DFT results

DFT-LDA predicts that a two-dimensional (2D) nanosheet of tantalum disulfide (remark: doubtful: it includes the strain energy of another functional's geometry) has a ΔEf of -1.15 eV per atom.
DFT-LDA gives TaNbCN (space group P321, #150) (superlattice period 1 + 1) a density of states N(E) averaged over approximately EF ± 0.4 eV of 0.388 states/eV per atom.
rSCAN predicts that Pd2GeSi (space group Pmc21) has a density of states N(E) averaged over approximately EF ± 0.4 eV of 0.256 states/eV per atom.
DFT (PBEsol) predicts that MnP-type palladium monosilicide has a density of states N(E) averaged over approximately EF ± 0.4 eV of 0.261 states/eV per atom.
rev-vdW-DF2 gives a two-dimensional (2D) nanosheet of tungsten diselenide (two monolayers stacked with a 180° twist, selenium over hollow sites) (remark: doubtful) an interlayer binding energy Eb of the two sheets of 0.319 J/m^2.
DFT (PBE) predicts that CsKNa2Au4 (space group Pmmm, #47) (superlattice period 1 + 1) has an average distance from K to its 14 nearest neighbors of 3.698 Å.
PET-OMat-S (machine-learned potential) gives Ga2AlAs3 (space group P3m1) a ΔEf of -0.38 eV per atom.
DFT-LDA gives Al2PAs (space group R3m, #160) a harmonic mean of the directional hole effective masses of 0.275 m₀.
PBE+D3(BJ) gives sodium tetraiodoindate (space group P3m1, #156) a density of states N(E) averaged over approximately EF ± 0.4 eV of 0.697 states/eV per atom.
SevenNet-l3i5 (machine-learned potential) predicts that MgCdZn2O4 (space group P-4m2, #115) (superlattice period 2 + 2) has a volume of 13.4 A^3/atom.
r2SCAN meta-GGA gives chalcopyrite zinc germanium phosphide a me* of 0.36 m₀.
RPBE predicts that PdRuFe4 (space group Cmme, #67) (superlattice period 2 + 2) has a magnetization M of 1.95 μB/atom.
DFT (PBEsol) gives FeCo2CSn (space group P4/mmm) a magnetization M of 0.24 μB/atom.
DFT-LDA gives Ta3Nb3C2N4 (space group Pmm2, #25) (superlattice period 1 + 1) a ΔEf of -1.33 eV per atom.
r2SCAN+rVV10 gives a two-dimensional (2D) nanosheet of molybdenum ditelluride (two monolayers stacked with a 180° twist, tellurium over hollow sites) a unit cell dimension a of 3.546 Å, an average nearest-neighbor distance of 2.724 Å and a vertical distance between the top and bottom atoms of 10.90 Å.
PET-OMat-S (machine-learned potential) gives Y2Au2SnGe (space group P3m1) (2 + 2 superlattice) a ΔEf of -0.83 eV per atom.